First-principles data

compound, space group, method, result
Ta₃NiRu₂, Cmmm, DFT (r2SCAN), field gradient Vzz (Ni) 2.07 ×10²¹ V/m²; field gradient's asymmetry (Ni) 0.42; quadrupole coupling size (Ni) 8.10 MHz; highest NQR line (Ni) 4.17 MHz
Zr₅Al, P4/mmm, DFT (r2SCAN), field gradient Vzz (Al) -1.97 ×10²¹ V/m²; field gradient's asymmetry (Al) 0.00; quadrupole coupling size (Al) 6.97 MHz; highest NQR line (Al) 2.09 MHz
Nb₂Pt₃S₈, Pbam, DFT (r2SCAN), field gradient Vzz (Nb) -6.73 ×10²¹ V/m²; field gradient's asymmetry (Nb) 0.82; quadrupole coupling size (Nb) 52.1 MHz; highest NQR line (Nb) 8.18 MHz
Rb3CaNi2F9, P-3m1, r2SCAN+U, electron mass (in the ab plane) 17 m_e
NaBaUCl₆, P-31c, r2SCAN+U, magnetisation 0.12 T
V₅FeRu₂, I4/mmm, DFT (r2SCAN), shear modulus 94.6 GPa; Young's modulus 244 GPa; Poisson ratio 0.29; density 8.20 g/cm³; hydrostatic bulk modulus 193 GPa; universal anisotropy index 0.18
Sr₃WN₃, P6₃/m, DFT (r2SCAN), interband ε2 (0.5 eV) 6.1; interband ε2 (0.75 eV) 4.5; interband ε2 (1 eV) 4.4; interband ε2 (1.25 eV) 3.6; interband ε2 (1.5 eV) 1.9; interband ε2 (2 eV) 1.7
LaVNiP₂, I-4m2, DFT (r2SCAN), states at the Fermi level 0.31 per eV per atom